Simulation summary

cubic Y$_3$AlN$_4$ (P$\bar{4}$3m) by PET-MAD-S 1.6 (machine-learned potential) → energy of formation -1.55 eV/atom
rhombohedral CdSnSbBi (R3m) by DFT-PBE → energy of formation 0.01 eV/atom
orthorhombic CaCdSSe (Pmm2) by PET-OMat-S (machine-learned potential) → energy of formation -1.21 eV/atom
CsCl-type CaPd (Pm$\bar{3}$m) by DFT-PBE → energy of formation -0.66 eV/atom